First-principles data

free-standing HfO2 slab (parent phase: polar orthorhombic Pca21, orientation: (010), cation layers: 6), polar axis along c, 2 HF adsorbed on each surface per 26 Å² cell; r²SCAN on r²SCAN+rVV10 geometries (remark: not checked against measurements; sensitive to the arrangement of H); absolute electrostatic potential energy difference between the vacuum regions on either side of the slab 0.00 eV
unsupported 6-cation-layer ZrO2 (001) slab cleaved from the tetragonal P42/nmc phase, hkl in the 3.6 × 3.6 × 5.2 Å cell setting, 1 HCl/26 Å² adsorbed on each face; HSE06 on r²SCAN+rVV10 geometries (remark: not checked against measurements; the film left that phase as it relaxed, and what it became depends on the search; sensitive to the arrangement of H); absolute electrostatic potential energy difference between the vacuum regions on either side of the slab 0.00 eV